With AMSET without the carriers' screening of phonons (r2SCAN's bands fitted to HSE06's, with spin-orbit coupling), we obtain for Ag2CdS4Si (I-42m, #121) an AMSET hole drift mobility at T = 300 K of 13 cm² V⁻¹ s⁻¹, an AMSET-calculated p-type power factor maximized over carrier concentration at 300 K of 4.7 μW/(cm K²), an AMSET thermopower at 300 K for 10¹⁹ cm⁻³ hole doping of 383 μV K⁻¹, a p-type zT_max at 300 K for an assumed κ_lat of 0.13, a hole mobility μ_h at 300 K along the second-highest-mobility axis (AMSET) of 20 cm² V⁻¹ s⁻¹ and a Fröhlich scattering rate for holes in the pristine material at 300 K of 99.1 per ps.

Calculations on B2Ru3Y (P6/mmm, #191) with DFT (PBEsol) yield a magnetic moment of 0.00 μB per atom.

With Boltzmann equation in r2SCAN, with O's mass set to 48, we obtain for Mo2O3 (R-3c, #167) (temperature: 300, mass of: O, mass: 48.0) (remark: without scattering by electrons) a phonon thermal conductivity along the b axis at T = 300 K from r²SCAN Boltzmann transport calculations with the mass of one atomic species modified of 21.42 W/mK and a r²SCAN Boltzmann transport lattice thermal conductivity κ_lat along c at 300 K with an artificial mass for one element of 29.98 W/mK.

Calculations on Lu2MoO6 (P321, #150) with r2SCANh yield a formation energy of -3.12 eV atom⁻¹.